With transition-state theory on rev-vdW-DF2 on r2SCAN+rVV10 geometries, we obtain for one Si atom on free-standing monolayer h-BN with a vacancy cluster of one B and its three nearest neighbours (remark: not checked against measurements; bonds of the sheet break open; only between two bound sites, not for getting free; leaving the opening costs more; rough, by a factor of ten or more; no tunnelling) a log_10[k(25 °C)/s⁻¹] for crossing the sheet-penetration barrier from the site where it lands of -13.4 and a log_10[k(400 °C)/s⁻¹] for crossing the sheet-penetration barrier from the site where it lands of 1.1.

With transition-state theory on RPBE-D3(0) on r2SCAN+rVV10 geometries, we obtain for one H atom on free-standing monolayer 1H-WS2 with two S vacancies, one in each face and as close as they can be (remark: not checked against measurements; only between two bound sites, not for getting free; leaving the opening costs more; rough, by a factor of ten or more; no tunnelling) a log_10[k(25 °C)/s⁻¹] for crossing the sheet-penetration barrier from the site where it lands of 2.1 and a log_10[k(400 °C)/s⁻¹] for crossing the sheet-penetration barrier from the site where it lands of 8.3.

Calculations on one B atom on free-standing monolayer 1H-MoS2 with two S vacancies, one in each face and as close as they can be with transition-state theory on RPBE-D3(0) on r2SCAN+rVV10 geometries (remark: not checked against measurements; bonds of the sheet break open; only between two bound sites, not for getting free; leaving the opening costs more; rough, by a factor of ten or more; no tunnelling) yield a log_10[k(25 °C)/s⁻¹] for crossing the sheet-penetration barrier from the site where it lands of 1.0 and a log_10[k(400 °C)/s⁻¹] for crossing the sheet-penetration barrier from the site where it lands of 7.7.